First-principles data

We ran binary-encounter-Bethe (BEB) theory on Hartree-Fock orbitals with an ωB97M-V threshold on gaseous Cu(hfac)2 (name: bis(hexafluoroacetylacetonato)copper) (remark: not checked against measurements) and found that its electron-impact total ionization cross section (TICS) at 10 eV is 0.000900 Å², its electron-impact total ionization cross section (TICS) at 12 eV is 0.318 Å², its electron-impact total ionization cross section (TICS) at 15 eV is 1.07 Å², its electron-impact total ionization cross section (TICS) at 20 eV is 3.58 Å², its electron-impact total ionization cross section (TICS) at 30 eV is 12.3 Å² and its electron-impact total ionization cross section (TICS) at 50 eV is 23.5 Å². We ran RPBE//rev-vdW-DF2 on SiH3CH3(ads) → SiH2CH3(ads) + H(ads) over Cl-precovered (7.2 per nm²) Ru/Si-terminated RuSi(110) of the CsCl type (lateral cell area: 0.97 nm²) (remark: not checked against measurements; the layer rearranges into a higher form than its reference, and a lower one may exist; the surface itself rearranges) and found that its reaction energy for separately adsorbed reactants and products is 0.09 eV. We ran rev-vdW-DF2 on r2SCAN+rVV10 geometries on Ir adatom on free-standing h-BN monolayer containing a four-atom nanopore (one N and its three nearest neighbours) with one H attached to each of its 6 rim atoms (remark: not checked against measurements) and found that its penetration barrier through the sheet from the landing site is 0.34 eV. When a Ga atom (neighbours O at 1.85, 1.87, 1.88 and 1.88 Å; nearest metal Ga at 2.81 Å; 3.2 Å from the defect) at an O vacancy holding one H (charge 0; as H on metal; the missing O was bonded to 3 Ga; nearest metals Ga at 1.9 Å, Ga at 2.2 Å, Ga at 2.3 Å, Ga at 3.0 Å and Ga at 3.5 Å) in a-Ga2O3 is calculated with HSE06 on r2SCAN geometries (remark: not checked against measurements; a learned potential made the glass; this method's Ga and In couplings were 30 to 70% too small in two measured radicals; the isotropic part lacks core polarization; this form is never the stable one in HSE06), the isotropic ⁶⁹Ga hyperfine interaction A_iso is 23.5 MHz, the principal hyperfine parameter Aii(⁶⁹Ga), smallest by absolute value is 20.3 MHz, the ⁶⁹Ga hyperfine coupling Ayy (intermediate-magnitude principal value) is 20.8 MHz and the gallium-69 principal hyperfine parameter A of largest magnitude is 29.3 MHz. When an O atom (bonded to 2 Ga and 1 Zn; 3.30 Å from the defect) at an O vacancy (charge 0; the missing O was bonded to 2 In and 2 Ga; nearest metals Ga at 1.8 Å, In at 1.9 Å, Ga at 2.4 Å, In at 2.6 Å and Ga at 3.4 Å) in underdense amorphous InGaZnO4 of density 5.53 g/cm³ is calculated with LAK on r2SCAN geometries (remark: such values missed their lab check; a learned potential made the glass), the NQCC C_Q for ¹⁷O is 4.02 MHz. We ran RPBE//rev-vdW-DF2 on Co(CH2CHCH2)(CO)3(ads) → Co(CH2CHCH)(CO)3(ads) + H(ads) on CoSi2(111) (Si termination, Cl precoverage 8.1 nm⁻²) (lateral cell area: 1.49 nm²) (remark: the barrier may be too high, as the path starts above the reactants' lowest state; the layer rearranges into a higher form than its reference, and a lower one may exist) and found that its apparent activation energy relative to the gas-phase reactant is 3.41 eV. We ran HISS on gallium vacancy near the heterointerface of pseudomorphic Al0.25Ga0.75N grown on GaN(0001) (4.2 Å into the Al0.25Ga0.75N from interface 1, the Ga face, (0001), of GaN against Al0.25Ga0.75N) (remark: one site in one model; a metastable level in HSE06; the defect moves or rebonds away from this site; a broken-symmetry spin state; the same calculation in HSE06 missed its lab check) and found that its ε(+2/+1) − E_VBM, GaN is 0.39 eV. We ran r2SCAN on r2SCAN+rVV10 geometries on a surface Ta atom (bonded to 3 N, and to F and Mo of the adsorbate; 0.1 Å above the adsorbate-free surface's top heavy atom) beside reacted MoF6 (split into F4Mo (on Ta) and 2 × F (on Ta)) on bare θ-TaN(0001), ending in Ta (coverage 1.12 per nm²) (remark: the surface is metastable, as it has a lower form; other products may be lower) and found that its Ta Bader charge (ground state) is 1.05 e and its net Bader charge of the core-ionized tantalum atom, core-hole charge included is 0.43 e.